Calculated properties

Calculations on B1 aluminum nitride with LDA (VWN) (remark: doubtful: it includes the strain energy of another functional's geometry) yield a total energy per atom referenced to the wurtzite (B4) structure of 97.06 meV/atom.

Calculations on GaN (P63/mmc) with GGA-PBEsol yield a total energy per atom referenced to the wurtzite (B4) structure of 481.6 meV/atom.

With Stillinger-Weber (force field), we obtain for zinc-blende cadmium sulfide a total energy per atom referenced to the wurtzite (B4) structure of 0.00 meV/atom.